Within rVV10, an ultrathin sheet of orthorhombic VTe5 [Cmcm, orthorhombic] (1 layer thick) is found to have a N(E) within ~0.2 eV of E_F of 0.211 states/eV per atom and a maximum local spin moment of 1.244 μB.